{"formula": "near-interface H interstitial at Al2O3 on In0.5Ga0.5As(110)", "case": "0.2 Å into the amorphous Al2O3 from interface 2, the lower (110) face of In0.5Ga0.5As against Al2O3, bonded to 1 As at charge +1, bonded to 1 Al + 1 Ga at charge -1", "xc": "HISS", "remark": "one site in one model; a metastable level in HSE06; includes a wider rearrangement of the stack; the H stays a proton, with its electrons on the stack's own atoms; the same calculation in HSE06 missed its lab check", "(0/-1) charge transition level above the VBM of In0.5Ga0.5As [eV]": 0.10}